First-principles data

TaNb3VN5 (Amm2), neutral missing niobium atom (Va_Nb) (site 3 of 3), 50-atom supercell, elemental reference states / PET-OMat-S (machine-learned potential) / defect formation enthalpy ΔHf: 3.2 eV
Y4SnPTe2 (P2/m), neutral phosphorus antisite on the tellurium site (PTe) (site 2 of 2), 32-atom supercell, elemental reference states / GGA-PBEsol / defect formation enthalpy ΔHf: -0.3 eV
Ti5Ga2N3 (R-3m), neutral missing titanium atom (VTi) (site 2 of 3), 40-atom supercell, elemental reference states / GGA-PBEsol / defect formation enthalpy ΔHf: 3.6 eV
Sc2ZrIr9 (P4/mmm), neutral missing scandium atom (VSc), 24-atom supercell, elemental reference states / PET-OMAD-S (machine-learned potential) / defect formation enthalpy ΔHf: 5.1 eV